Simulation summary

Q: What does PBEsol give for tetragonal intermetallic Sc3Rh2Al (P4/mmm)?
A: The bulk modulus is 116 GPa.

Task: estimate the PBEsol result for monoclinic Ta5TiC5Si (Cm).
Answer: bulk modulus 183 GPa

Q: What does r²SCAN give for MnHfAs2 (P-3m1)?
A: The bulk modulus is 87 GPa.

Q: What does PBEsol give for orthorhombic CdHg2STe2 (Imm2)?
A: The bulk modulus is 47 GPa.

Task: estimate the MACE-MPA-0 (machine-learned potential) result for orthorhombic Sc2S2Se (Immm).
Answer: bulk modulus 48 GPa

Task: estimate the PBEsol result for monoclinic InAu2SbBi2 (Cm).
Answer: bulk modulus 76 GPa

Task: estimate the SevenNet-0 (machine-learned potential) result for Y2IrIn (P4/mmm) (remark: doubtful: it relaxed to a cell whose proportions differ from the given one's by over 8%).
Answer: bulk modulus 55 GPa

Task: estimate the MACE-MPA-0 (machine-learned potential) result for orthorhombic lanthanum samarium rhodium silicide LaSmRh4Si4 (Cmmm).
Answer: bulk modulus 124 GPa